{"formula": "InGaZnO4 (amorphous)", "case": "O atom (bonded to 1 Ga and 3 Zn; 2.74 Å from the defect) at an O vacancy holding one H (charge +1; as H on metal; the missing O was bonded to 2 In and 2 Zn; nearest metals Zn at 1.9 Å, In at 2.0 Å, In at 2.4 Å, Zn at 2.5 Å and Zn at 3.8 Å)", "xc": "r2SCAN meta-GGA", "remark": "not checked against measurements; a learned potential made the glass; without the cell's charged background, about 0.2 eV higher per unit of positive charge; with the core hole its sign may differ", "initial-state O 1s binding-energy shift (relative to its element's mean in the defect-free film) [eV]": 0.06, "initial-state O 1s binding-energy shift (relative to the same atom without the defect) [eV]": 0.23}